compound	symmetry	case	functional	remark	a_iso(⁹¹Zr) [MHz]
monoclinic ZrO2	P21/c	C–Si defect pair (CO–SiZr), charge +3, spin 1/2, on the O site with 3 Zr at a mean 2.09 Å, about C1 symmetry, nucleus: Zr with 7 O at 2.03 to 2.35 Å, 3.37 Å from the atom with the most spin	r2SCAN on HSE06 geometries	the isotropic part is numerically unsure by about 3 MHz; the isotropic part lacks core polarization; in a test radical the isotropic part was over 25% off the all-electron value	-4.82